DFT results

| formula | symmetry | method | result |
|---|---|---|---|
| GaAlS3 | Cmc21 | r2SCAN+rVV10 and r2SCAN | elastic constant (C44) 7.3 GPa; elastic constant (C55) 45.6 GPa; elastic constant (C66) 16.8 GPa |
| pekovite (SrSi₂B₂O₈) | - | r2SCAN | electron Frohlich coupling 2.38; electron polaron binding 184 meV; electron polaron mass 0.84 m_e; hole Frohlich coupling 14.1; mean longitudinal polar phonon 75 meV |